First-principles data

Formula  Symmetry  System  Theory  Result
Ti2Co2NiSi4  P-3m1, no. 164  (11-20) surface, 3.8 Å slab  r²SCAN  average DOS within approximately ±0.2 eV of the Fermi level 0.614 states/eV per atom
Y2SSe2  C2/m  -  PBEsol  atomic volume 26.6 Å3/atom
WCo8  I4/mmm, no. 139  -  PBEsol  average DOS within approximately ±0.4 eV of the Fermi level 1.257 states/eV per atom; spin polarisation in the vicinity of the Fermi level -44.57 %; maximum site-projected spin moment 1.298 μ_B
Ta2WVS8  Imm2, no. 44  Va_Ta^0, supercell of 24 atoms  r2SCAN+D3(BJ)  mean radial shift ⟨Δr⟩ of the defect's first neighbours (negative if inward) 0.040 angstrom; max. displacement of host atoms 0.075 angstrom
MnFeGa2  P4/mmm  neutral Ga-on-Mn antisite, 32-atom cell  r²SCAN  mean radial shift ⟨Δr⟩ of the defect's first neighbours (negative if inward) 0.008 angstrom; max. displacement of host atoms 0.095 angstrom
BaGa3Al4  P4/mmm, no. 123  Ge_Ga (8-fold site), substitution level 1/24  PBEsol  average DOS within approximately ±0.4 eV of the Fermi level 0.242 states/eV per atom
V5Pt4Ni  P4/mmm  -  PET-OMat-S (machine-learned potential)  G_VRH 120.1 GPa; Young's modulus E in the Hill approximation 305.9 GPa; C11 467.9 GPa; C12 70.52 GPa; C13 152.1 GPa; C33 342.6 GPa
LaFI2  -  Bi substituting for La in a sheet, 1 in 9  HSE06  calculated widest gap in the density of states around E_F 3.803 eV; calculated electronic gap between occupied and empty levels 3.803 eV